Calculated properties

HSE06 predicts that Ir on the Si site (Ir_Si) in 3C-SiC (3C structure, spin-1/2 center with net charge 0 and roughly Cs symmetry) (remark: probably depends on the cell's size) has a net spin on all the C atoms of 0.37 electrons, a net spin on all the Ir atoms of 0.26 electrons and a net spin on all the Si atoms of 0.37 electrons.